* ScCoSi (scandium cobalt silicide) (space group P4/nmm): DFT (r2SCAN) compression modulus 127 GPa
* Cr2Si (space group Fddd): revTPSS V/N 11.5 Å^3/atom
* cupric chromate (space group Cmcm): r2SCAN+U+rVV10 maximum magnetic moment on an individual atom 0.73 Bohr magnetons, μ_0M_s 0.00 T, energy gain of the FM state over the most stable alternative spin configuration -2 meV per magnetic atom
* Hf-Ru-In compound Hf5Ru8In5 (space group I4/m), (132) surface: DFT (r2SCAN) vacuum work function 4.29 eV
* Hf4Tl2C3 (hafnium thallium carbide) (space group C2/m): DFT (r2SCAN) net magnetization 0.00 μB/atom
* Fe8TiO14 (iron titanium oxide) (space group R3), gap: own, wavelength: 589, thickness: 500: r2SCAN+U with independent particles and r2SCAN+U's gap, at 589 nm refractive index n at 589 nm (below the direct band gap) 2.82, Δn at 589 nm (for hν < direct E_g) 0.174
* Ag32O16N15HS8 (space group P1): r2SCANh net magnetization 0.00 μB/atom
* MnSc14HfO24 (manganese scandium hafnium oxide) (space group P-1): DFT (r2SCAN) (remark: the magnetic order is undecided) maximum magnetic moment on an individual atom 4.20 Bohr magnetons, μ_0M_s 0.12 T, energy gain of the FM state over the most stable alternative spin configuration 0.0 meV per magnetic atom
* La2BC (space group C2/m): DFT (r2SCAN) V/N 24.2 Å^3/atom
* Li6O2Te (110) surface (space group Pnma): DFT (r2SCAN) surface energy σ 0.70 J m⁻²
* WMo2B3 (space group Cmcm): DFT (r2SCAN) net magnetization 0.00 μB/atom
* Sc11Ti13N22 (scandium titanium nitride) (space group C2/m), dilute Cu solute: DFT (r2SCAN) dilute heat of solution of Cu 3.46 eV, enthalpy of solution of Cu at saturation 3.46 eV, V(cell with one Cu solute) − V(pristine cell) 1.3 Å^3, heat of solution at saturation minus that from the element 0.00 eV
* Mg3KAsTe2 (space group P6_3/mmc), Li atom occupying a Mg lattice site (Li_Mg): r2SCAN, against HSE06's band edges acceptor ionization energy ΔE_A from the valence band edge 0.64 eV, depth of the defect's deepest level from the nearer band edge 0.64 eV, peak position of the acceptor luminescence band 1.65 eV, classical capture barrier 2.44 eV
* Bi2SeS2 (space group Pnma): r2SCAN+rVV10 formation enthalpy -0.44 eV/atom
* Ga7BN8 (space group Cm): DFT (r2SCAN) compression modulus 209 GPa
* NaInS2 (sodium indium sulfide) (space group R-3m): DFT (r2SCAN) net magnetization 0.00 μB/atom